Calculated properties

| Crystal | Space group | System | Functional | Result |
|---|---|---|---|---|
| SbVSe4 | P2/m | nanosheet, number of layers: 2 | PBE+D3(BJ) | near-Fermi-level density of states (DOS, window half-width ≈ 0.2 eV) 0.494 states/eV per atom; largest atomic spin magnetic moment 0.548 Bohr magnetons |
| Fe3Ni4(001) slab | C2/m | thickness t = 11.6 Å | PBE | near-Fermi-level density of states (DOS, window half-width ≈ 0.2 eV) 0.999 states/eV per atom; spin polarization near the Fermi level -65.48 %; largest atomic spin magnetic moment 2.678 Bohr magnetons |